Simulation summary

Formula; Space group; Theory; MLIP-relaxed volume (no DFT relaxation) [Å^3/atom]; Formation energy from a machine-learning potential on its own relaxed structure without DFT relaxation [eV atom⁻¹]; MLIP energy above competing phases (MLIP-relaxed structure, no DFT relaxation) [meV atom⁻¹]
CaLa2PtGe2; Cmcm; a learned potential, on a structure that the potential relaxed and DFT didn't; 25.43; -0.872; 77